Calculated properties

Compound; Symmetry; Case; Theory; Remark; Heat of formation [eV/atom]
Ru₄NiGe₅; #12; -; r2SCAN+rVV10; doubtful: it includes the strain energy of another functional's geometry; -0.1
Sb₂AsSe₂; #12; two-dimensional crystal, 1 monolayer; PET-OMat-S (machine-learned potential); doubtful: it includes the strain energy of another functional's geometry; -0.1
Pd2Pb; Pnma; -; PBEsol; -; -0.2
BaGaAl; #129; -; r²SCAN; -; -0.5
Sr₈Sn₆SiGe; #42; -; PBEsol; -; -0.7
TiCu₄Al; #65; -; HSE06; doubtful: it includes the strain energy of another functional's geometry; -0.2
V6Mo; C2/m; -; PET-MAD-S 1.6 (machine-learned potential); -; -0.1
Cs₂CdAsH; #11; -; HSE06; -; -0.4